Simulation summary

## clean (0001) surface of ruthenium, S atom (bonded to 3 Ru of the surface) of reacted COS (split into CO (on Ru) and S (on Ru)), adsorbed at a surface density of 0.99 × 10¹⁴ per cm²
PBEsol ΔSCF on r2SCAN+rVV10 geometries results
remark: not checked against measurements; other products may be lower
S 2p3/2 binding energy shift relative to S bonded to C in gas-phase COS (work function of the adsorbate-free surface added): -3.84 eV

## amorphous TiO2 with 4.1 OH/nm², reaction O-H* + MoCl5 → O-MoCl4* + HCl at a full inhibitor layer of acetic acid (bound by AcOH + OH* → C2H3O2* + H2O; 4.1 per nm²), less one molecule per cell,, 1.46 nm² supercell
optB88-vdW//r2SCAN+rVV10 results
remark: not checked against measurements; one patch of a glass that a learned potential made
ΔE_rxn (separated reactants → separated products): -1.01 eV

## O-site N in amorphous In-Ga mixed oxide ([In]:[Ga] = 1:5), on a threefold-coordinated O site with Ga (1.85, 1.86 Å) and In (2.18 Å) neighbors in the pristine host
HSE06 (relaxed in HSE06) results
remark: a learned potential made the glass; not checked against measurements, and a related check on crystals missed; one site in one model
effective correlation energy U: 0.04 eV

## amorphous In-Ga oxide (In:Ga = 1:1), Ga atom (bonded to 5 O; 3.88 Å from the defect) at an O vacancy (charge +2; the missing O was bonded to 1 In and 2 Ga; nearest metals Ga at 1.8 Å, In at 2.3 Å, Ga at 2.7 Å, Ga at 2.8 Å and In at 3.2 Å)
r²SCAN results
remark: not checked against measurements; a learned potential made the glass; includes a lasting rearrangement of the glass; without the cell's charged background, about 0.2 eV higher per unit of positive charge; with the core hole its sign may differ
initial-state Ga 1s core-level shift (CLS) from the mean Ga binding energy in the defect-free film: -0.14 eV
ΔE_B(Ga 1s, initial state) with respect to the same site in the defect-free cell: -0.05 eV

## reaction Mo(CH2CHCH2)Cp(CO)2(g) + 3/2 (CH3)2NNH2(g) → Mo(s) + 13/6 CH3CHCH2(g) + 3/2 CH3NCH2(g) + 3/2 HCN(g) + 2 CO(g)
RPBE//rev-vdW-DF2 results
remark: this method missed its lab check, putting depositions too far uphill
reaction energy from total electronic energies: 2.21 eV
free energy of reaction, ΔG_r, at 200 °C and a partial pressure of 1 bar for each gas: -2.03 eV
free energy of reaction, ΔG_r, at 300 °C and a partial pressure of 1 bar for each gas: -2.82 eV
free energy of reaction, ΔG_r, at 400 °C and a partial pressure of 1 bar for each gas: -3.60 eV

## silicon (Si), Sb_Si–V_Si center, charge 0, spin 1/2, about Cs symmetry, nucleus: Sb with 3 Si at 2.57 to 2.59 Å, part of the defect, 3.58 Å from the atom with the most spin
r2SCAN on HSE06 geometries results
remark: the ground state is unsure
C_Q(¹²¹Sb): 188 MHz
N↑ − N↓ in the atom's Voronoi cell: 0.018 electrons

## HfCp2Cl2 adsorbed on amorphous Si2N2O with 1.7 NH2, 3.4 OH and 3.4 NH per nm², molecular adsorbate, areal density 0.85 nm⁻²
RPBE-D3//r2SCAN+rVV10 results
remark: not checked against measurements; one small patch, and a learned potential made the glass; the surface is metastable, as it has a lower form
adsorption energy (negative if bound): -0.95 eV

## monoclinic HfO2 (P21/c), Ru on Hf's site, charge -1, spin 1/2, about C1 symmetry, nucleus: O with 3 Hf at 2.12 to 2.24 Å and 1 Ru at 2.18 Å, 2.18 Å from the atom with the most spin
r2SCAN on HSE06 geometries results
¹⁷O quadrupole coupling constant: -2.20 MHz
N↑ − N↓ in the atom's Voronoi cell: 0.022 electrons

## P21/c-phase ZrO2 doped with molybdenum (12.5% of cation sites), charge-balanced by cation vacancies (6.25% of cation sites), zero external stress, random alloy modelled by one Zr26Mo4O64 SQS
r2SCAN+rVV10 results
remark: not checked against measurements
total energy difference with respect to the polar Pca2_1 polymorph: -35.5 meV per formula unit

## 4H-silicon carbide, Cl_C–F_i center, lowest-energy structure taken separately for each charge
HSE results
remark: not checked against measurements
lowest diagonal component of the elastic dipole tensor in its principal axes, for charge state +1 and a Fermi level at the valence band edge (positive if it swells the crystal): 22.7 eV
P_2 (principal elastic dipole components ordered P_1 ≤ P_2 ≤ P_3, positive = expansive), q = +1, E_F = E_VBM: 27.3 eV
largest principal elastic dipole component, q = +1, Fermi level referenced to and set at the VBM (positive sign for lattice dilation): 32.3 eV

## amorphous InGaZnO4 with 6.9 OH/nm², reaction O-H* + O-Hf(NEtMe)3* → (O)2Hf(NEtMe)2* + HNEtMe (later ligand exchange; following O-H* + Hf(NEtMe)4 → O-Hf(NEtMe)3* + HNEtMe; the grafted Hf is bonded to two O of the surface), 1.16 nm² surface cell
RPBE//r2SCAN+rVV10 results
remark: r2SCAN+rVV10 missed its lab check on barriers; a higher saddle may lie on the way; may be largely strain; one patch of a glass that a learned potential made; other bonds change too
overall barrier height, largest energy difference between any state and a later, higher one, counting desorption: 1.52 eV

## Lu/Ta-codoped ZrO2 in the antipolar Pbca phase, 6.25 cation% Lu and 6.25 cation% Ta, zero external stress, random alloy modelled by one Zr28Lu2Ta2O64 SQS
HSE06 on r2SCAN+rVV10 geometries results
remark: not checked against measurements
total energy difference with respect to the polar Pca2_1 polymorph: -7.8 meV per formula unit

## electron-impact ion-pair formation from gas-phase SiHCl giving SiH⁺ and Cl⁻
r2SCAN-D4//ωB97X-D3(BJ) results
remark: not checked against measurements
0 K thermochemical limit for the reaction: 9.04 eV

## Ni + Kr system (two neutral atoms in free space), most stable electronic state found, E = 0 for the dissociated atoms
scalar-relativistic CCSD(T) results
remark: not checked against measurements
interaction energy ΔE_int at 0.35 Å: 4489.1 eV
interaction energy ΔE_int at 0.4 Å: 3088.4 eV
interaction energy ΔE_int at 0.45 Å: 2215.6 eV
interaction energy ΔE_int at 0.5 Å: 1621.4 eV
interaction energy ΔE_int at 0.6 Å: 903.8 eV
interaction energy ΔE_int at 0.7 Å: 528.7 eV

## stack of α-In2Se3-type Ga2Se3 (fourfold side up), α-In2Se3-type Ga2Se3 (fourfold side up) and α-In2Se3-type Ga2Se3 (fourfold side down) (bottom to top) in AcBbA BaCcB CaAbC stacking, atomic planes listed from the bottom, A/B/C for anions and a/b/c for cations
optB86b-vdW results
remark: not checked against measurements; rough, as the gap is nearly or fully closed
difference in mean electrostatic potential at the atomic sites (layer 2 minus layer 1, counted from the bottom): 839.9 mV
difference in mean electrostatic potential at the atomic sites (layer 3 minus layer 2, counted from the bottom): -126.1 mV

## zinc-blende boron phosphide, point defect Ta_B, charge state +2, off-center Ta, free-carrier scattering neglected
PBEsol (partly with r2SCAN force constants) + T-matrix and Boltzmann transport results
remark: the same calculation in r2SCAN missed its lab check on dopants that give free carriers; from a small supercell, whose images affect the defect strongly
critical defect concentration for a 10% drop in κ_L at 300 K: 6.8e+17 cm⁻³
critical defect concentration for a 50% drop in κ_L at 300 K: 1.4e+19 cm⁻³